First-principles data

Crystal & Space group & Functional & Heat of formation [eV/atom] \\
\hline
orthorhombic TaSb3O7 & C2221 & HSE06 & -1.7 \\